Computed values

crystal & case & functional & remark & result \\
\hline
bare β-Ga2O3(010) & Cl atom (bonded to Hf, and to 2 Ga of the surface) of intact adsorbed HfCl4, coverage 0.73 per nm² & r2SCAN ΔSCF on r2SCAN+rVV10 geometries & not checked against measurements; the surface is metastable, as it has a lower form; at best metastable, as a reacted form is lower; a bond of the surface opens & core-level Cl 2p3/2 binding-energy shift (relative to Cl bonded to Hf in gaseous HfCl4) -0.39 eV; initial-state part of the Cl 2p3/2 shift (relative to Cl bonded to Hf in gaseous HfCl4) 1.09 eV; final-state (screening) part of the Cl 2p3/2 shift (relative to Cl bonded to Hf in gaseous HfCl4) -1.48 eV \\
gaseous SH(NMe2) & name: (dimethylamido)hydridosulfur & G0W0@ωB97X-D3(BJ)//ωB97X-D3(BJ) & - & binding energy of occupied level 7 (counted from the highest, with levels of like energy grouped) 16.1 eV; binding energy of occupied level 8 (counted from the highest, with levels of like energy grouped) 16.6 eV; binding energy of occupied level 9 (counted from the highest, with levels of like energy grouped) 20.0 eV \\